Calculated properties

According to r2SCAN+D3(BJ), rhombohedral Y2CBr2 [R-3m, rhombohedral] (shear strain of +2.4% between the [11-20] and [0001] directions) (remark: without LO-TO splitting) has a highest-frequency Γ mode without LO–TO splitting of 516 1/cm.